First-principles data

Formula	Space group	System	Functional	Remark	ΔE<sub>sub</sub> [eV]
NbSe2	P-6m2	Sn substituting for Se (site 4 of 4), 1 in 24	HSE06+D3(BJ)	-	1.26
GeSiN<sub>2</sub>O	Pc, monoclinic	carbon incorporated on the nitrogen sublattice (site 1 of 4), 1 in 16	r2SCAN+D3(BJ)-ATM	doubtful: it includes the strain energy of another functional's geometry	3.25